Simulation summary

HSE06 gives a Mn<sub>Si</sub> center in 4H-SiC (4H polytype, charge 0, spin 3/2, on the hexagonal site of Si, about C3v symmetry, nucleus: Mn with 4 C at 1.96 to 2.00 Å, part of the defect and with the most spin) (remark: transition-metal guests' couplings missed their lab check; may be spin-contaminated; the orbital term is left out, and may be large) an isotropic ⁵⁵Mn hyperfine coupling a of -69.6 MHz and an axial ⁵⁵Mn hyperfine coupling b (A∥ = a + 2b) of 30.8 MHz.

HSE06 predicts that a Mn<sub>Si</sub> center in β-Si<sub>3</sub>N<sub>4</sub> (P6<sub>3</sub>/m) (charge +1, spin 1, about Cs symmetry, nucleus: Mn with 4 N at 1.74 to 1.78 Å, part of the defect and with the most spin) (remark: transition-metal guests' couplings missed their lab check; the orbital term is left out, and may be large) has an isotropic ⁵⁵Mn hyperfine coupling a of -84.3 MHz and an axial ⁵⁵Mn hyperfine coupling b (A∥ = a + 2b) of -31.4 MHz.

DD-PBE0 on HSE06 geometries predicts that a Mn<sub>Si</sub> center in Si (charge +1, spin 1, about Td symmetry, nucleus: Mn with 4 Si at 2.48 to 2.49 Å, part of the defect and with the most spin) (remark: transition-metal guests' couplings missed their lab check; may be spin-contaminated; the orbital term is left out, and may be large) has an isotropic ⁵⁵Mn hyperfine coupling a of -39.3 MHz and an axial ⁵⁵Mn hyperfine coupling b (A∥ = a + 2b) of 0.00 MHz.